Calculated properties

r2SCAN+rVV10 run on TlIn₂Ga₂O₆(AsO₄) (space group P1̄) finished: bulk modulus B = 98 GPa
r²SCAN run on Ti4Au4N3 (space group P-6m2) finished: bulk modulus B = 194 GPa
r2SCAN+rVV10 run on Rb₄P₃ (space group Cmcm) finished: bulk modulus B = 19 GPa
r²SCAN run on barium monoaluminate (space group P6₃/mcm) finished: bulk modulus B = 97 GPa
r²SCAN run on AgAl₂F₇ (space group P1̄) finished: bulk modulus B = 69 GPa
r²SCAN run on La2Ti3O9 (space group C2/m) finished: bulk modulus B = 201 GPa
r²SCAN run on Sc₂GeSe (space group I4₁/amd) finished: bulk modulus B = 82 GPa
r²SCAN run on thallium iridate (space group P3₁21) finished: bulk modulus B = 165 GPa
r²SCAN run on dicesium disulfide (space group Immm) finished: bulk modulus B = 13 GPa
r²SCAN run on SrYScHf2N5 (space group P63mc) finished: bulk modulus B = 194 GPa
r²SCAN run on CuZrNS (space group R-3m) finished: bulk modulus B = 145 GPa
r²SCAN run on strontium orthoborate (space group R3̄c) finished: bulk modulus B = 79 GPa
r²SCAN run on silicon carbide (space group Cmc2₁) finished: bulk modulus B = 197 GPa; vs observed: SiC (phase not stated): bulk modulus = 213 GPa (ceramic of density 3.12 g/cm3)
r²SCAN run on Mg₂Hg₂OF₆ (space group Fd3̄m) finished: bulk modulus B = 110 GPa
r²SCAN run on YbTi8O6 (space group P2/m) finished: bulk modulus B = 164 GPa
r²SCAN run on Mn₃GaC₂ (space group P6₃/mmc) finished: bulk modulus B = 178 GPa